When a freestanding nanowire (growth direction [0001], diameter 1.07 nm) of NTa (space group P-6m2) (24 atoms per repeat, as Ta12N12) is calculated with r2SCAN meta-GGA (remark: magnetic here, unlike the bulk, perhaps spuriously), the average change in bond distances from the unrelaxed bulk cut to the optimized geometry is -2.0 % and the maximum internuclear distance across the wire is 8.7 angstrom.

We ran r2SCAN meta-GGA on a freestanding nanowire (growth direction [110], diameter 0.47 nm) of NiSi2 (space group Fm-3m) (5 atoms per repeat, as Ni2Si3) (remark: magnetic here, unlike the bulk, perhaps spuriously) and found that its average change in bond distances from the unrelaxed bulk cut to the optimized geometry is -6.1 % and its maximum internuclear distance across the wire is 4.2 angstrom.

We ran r2SCAN meta-GGA on a freestanding nanowire (growth direction [110], diameter 1.24 nm) of PTa (space group I4_1md) (36 atoms per repeat, as Ta18P18) (remark: partly reconstructed from the ideal cut) and found that its average change in bond distances from the unrelaxed bulk cut to the optimized geometry is 2.9 % and its maximum internuclear distance across the wire is 13.1 angstrom.

When a free-standing 0.57 nm diameter [111] nanowire of Nb (space group Im-3m) (4 atoms per repeat) is calculated with r2SCAN meta-GGA (remark: magnetic here, unlike the bulk, perhaps spuriously), the average change in bond distances from the unrelaxed bulk cut to the optimized geometry is -4.6 % and the maximum internuclear distance across the wire is 4.1 angstrom.